{"compound": "lead-doped GaAs (F-43m) with a dopant concentration of 3.4×10²⁰ atoms/cm³ (1.56% of the gallium replaced)", "system": "neutral dopants on a regular lattice, r2SCAN cell of the dopant-free crystal, SOC off", "method": "LAK on r2SCAN geometries", "remark": "not checked against measurements; its carriers are neither clearly free nor bound", "shift of the valence band edge on doping (aligned at the host's cores) [eV]": 0.002, "spectral weight kept by the valence band edge [%]": 99, "share of the valence band edge on Pb [%]": 0.7, "spin splitting of the valence band edge (minority minus majority) [eV]": 0.010}
{"compound": "InAlP2 (P-4m2) with Cd on 12.5% of the Al sites (1.4×10²¹ cm⁻³)", "system": "ordered alloy, periodic array of neutral dopants, at the undoped r2SCAN lattice, no spin-orbit coupling", "method": "r²SCAN", "remark": "not checked against measurements", "shift of the valence band edge on doping (aligned at the host's cores) [eV]": 0.116, "spectral weight kept by the valence band edge [%]": 91, "share of the valence band edge on Cd [%]": 3.2, "shift of the conduction band edge on doping (aligned at the host's cores) [eV]": 0.107, "spectral weight kept by the conduction band edge [%]": 96, "share of the conduction band edge on Cd [%]": 2.1}
{"compound": "1.4×10²¹ cm⁻³ Be-doped InAlP2 (P-4m2 host, In-site dopant fraction 12.5%)", "system": "long-range-ordered alloy, regularly spaced neutral dopants, constrained to the pristine r2SCAN cell, no SO coupling", "method": "LAK on r2SCAN geometries", "remark": "not checked against measurements", "shift of the valence band edge on doping (aligned at the host's cores) [eV]": 0.093, "spectral weight kept by the valence band edge [%]": 96, "share of the valence band edge on Be [%]": 1.1, "shift of the conduction band edge on doping (aligned at the host's cores) [eV]": 0.109, "spectral weight kept by the conduction band edge [%]": 98, "share of the conduction band edge on Be [%]": 2.5}